orthorhombic NiIr5 (#65) ((001) plane strained biaxially by +2%) was studied in DFT (r2SCAN), where its lattice constant a equals 3.891 Å, its lattice constant b equals 11.67 Å, its lattice constant c equals 3.716 Å, its density equals 20.06 g/cm³, its mean distance to the nearest neighbour equals 2.668 Å and its shortest distance from Ir to its first shell of neighbours equals 2.654 Å.
monoclinic benzene (C6H6) was studied in optB88-vdW, where its theoretical smallest direct gap equals 4.428 eV.